First-principles data

compound  system  method  vertical rise Δz of Al at 51.98 fs [angstrom]  vertical rise Δz of Al at 63.35 fs [angstrom]
bare α-Al2O3(0001)  recoil ejection of Al from the surface, single recoil event of 16.96 eV, outermost Al knocked outward at 0° to the surface normal, 3 Al-O bonds to the substrate, 1.37 nm² supercell at 0 K  r²SCAN molecular dynamics  3.56  4.00